| compound | space group | theory | lowest zone-centre optic mode frequency (negative when imaginary) [cm-1] |
|---|---|---|---|
| TaCoNi | I4mm | PBEsol | 184.7 |
| Al5CoIr4 | P4/mmm | PET-OMat-S (machine-learned potential) | 63.14 |
| Au6HfMg5 | C2/m | MACE-MPA-0 (machine-learned potential) | 35.27 |
| AgPd2Sr2 | P4/mbm | PBEsol | 44.96 |
| Al3ZnMg3 | P63/m | PET-MAD-S 1.6 (machine-learned potential) | 85.51 |
| SnRhSr | P4/nmm | PET-OMAD-S (machine-learned potential) | 76.58 |
| Sn2AgSe3 | Immm | PBEsol | 49.48 |
| Nb3WMo2 | Cm | PBEsol | 135.0 |
| Au3AgSn2 | Cmcm | PET-MAD-S 1.6 (machine-learned potential) | 35.84 |
| InAg2BS4 | I-4 | SevenNet-l3i5 (machine-learned potential) | 29.92 |
| Ti2GeO6 | P42/mnm | SevenNet-0+D3(BJ) (machine-learned potential) | 78.82 |
| ZnSc2Mg | P4mm | PET-OMAD-S (machine-learned potential) | 128.4 |
| ZnNi2Mo | P4/mmm | PET-OMat-S (machine-learned potential) | 138.7 |
| SnZrS4 | Pmc21 | rVV10 | 22.56 |
| CrNbTe5 | P21/m | PET-OMat-S (machine-learned potential) | 27.63 |
| La6CuSe5 | C2/m | PET-OMat-S (machine-learned potential) | 62.45 |